Computed values

We ran EAM (force field) on orthorhombic Al6Ni5 (space group Immm, orthorhombic) (under biaxial strain of +1% in the (001) plane) and found that its E(ε) − E(0) is 2.050 meV atom⁻¹ and its average in-plane stress (tensile positive) is 2.609 GPa.

When monoclinic Cu2Fe (space group P21/m, monoclinic) (+4.5% shear, axes [100] and [010]) is calculated with EAM (force field) (remark: not the ground state), the E(ε) − E(0) is 4.881 meV atom⁻¹ and the shear stress component is 2.935 GPa.

We ran r²SCAN on monoclinic Hg2Cd5STe6 (space group Cm, monoclinic) (under biaxial strain of -1.2% in the (001) plane) and found that its E(ε) − E(0) is 1.744 meV atom⁻¹ and its average in-plane stress (tensile positive) is -0.627 GPa.

When tetragonal In3Ru (space group P42/mnm, tetragonal) (under biaxial strain of +2% in the (110) plane) is calculated with r²SCAN, the E(ε) − E(0) is 9.371 meV atom⁻¹ and the average in-plane stress (tensile positive) is 3.299 GPa.